Task: estimate the r2SCAN result for MoNi2B (Pnma).
Answer: G 109.3 GPa and Young's modulus 291 GPa

Q: What does r2SCAN give for TiO2-II (Pbcn)?
A: The G is 94 GPa and the Young's modulus is 247 GPa.
Experimentally, TiO2 (phase not stated) has a Young's modulus of 280 GPa (typical, dense ceramic). Experimentally, TiO2 (rutile, P42/mnm) has a shear modulus of 108.1 GPa.